Computed values

orthorhombic FeCoPtNi intermetallic (Pmmm) | DFT (LDA) | near-Fermi-level density of states (DOS, window half-width ≈ 0.2 eV): 0.798 states/eV per atom | Fermi-surface average of v_F: 3.210 10⁵ m/s | near-E_F spin polarization: -34.87 % | largest single-site spin moment (m_max): 2.740 μ_B | magnetocrystalline anisotropy K per atom (K > 0 for an easy axis): 0.554 meV/atom | K_u: 7.444 MJ/m³
tetragonal Au₂AlBO₄ (I4̄) | PBEsol+D3(BJ) | near-Fermi-level density of states (DOS, window half-width ≈ 0.2 eV): 0.463 states/eV per atom
orthorhombic CoIn₂ intermetallic (Cmc2₁), at 7.5 GPa | DFT-r2SCAN | near-Fermi-level density of states (DOS, window half-width ≈ 0.2 eV): 0.474 states/eV per atom | enthalpy with the Fddd phase taken as zero: 113.3 meV/atom
Sr2MnReO6 (Fm-3m), at 4 GPa | AM05 (remark: doubtful) | near-Fermi-level density of states (DOS, window half-width ≈ 0.2 eV): 0.380 states/eV per atom | near-E_F spin polarization: -17.46 % | largest single-site spin moment (m_max): 2.704 μ_B
TiRhCoZn (F-43m) | revTPSS | near-Fermi-level density of states (DOS, window half-width ≈ 0.2 eV): 0.181 states/eV per atom | Fermi-surface average of v_F: 3.754 10⁵ m/s
Pt5GaAs (P4/mmm) | TPSS | near-Fermi-level density of states (DOS, window half-width ≈ 0.2 eV): 0.166 states/eV per atom
Pd2GeSe6 (C2/m) | MS-PBEl | near-Fermi-level density of states (DOS, window half-width ≈ 0.2 eV): 0.222 states/eV per atom
β-dimolybdenum nitride, +1.2% shear, axes [110] and [001] | DFT-PBEsol | near-Fermi-level density of states (DOS, window half-width ≈ 0.2 eV): 0.677 states/eV per atom | E(ε) − E(0): 0.301 meV/atom | shear component of the stress tensor: 0.725 GPa